First-principles data

Task: estimate the RPBE on rescaled r2SCAN geometries result for carbon trapped by the silicon vacancy in Pd2Si in P-62m, no. 189 (minimum-energy Si site, C bound to 6 Pd, vacancy formation energy included, C precursor CH4 liberating H2, Si referenced to the pure element) (remark: not checked against measurements).
Answer: dissolution energy neglecting zero-point vibrations 5.58 eV and solution energy E_sol with r²SCAN ZPE 4.99 eV